Computed values

Ta at the Σ9 (114)[1-10] symmetric tilt grain boundary in bcc Mo, substituting for Mo, 2.37 solute atoms per nm² by PBEsol + Landauer transport (remark: the same calculation in r2SCAN missed its lab check on pure metals' clean boundaries; may not be converged) => specific resistance added to the clean boundary's -0.041 fΩ m², specific resistance 0.798 fΩ m², mean electron reflection probability 50.3 %, Landauer conductance per area 0.6300 ×10¹⁵ S/m²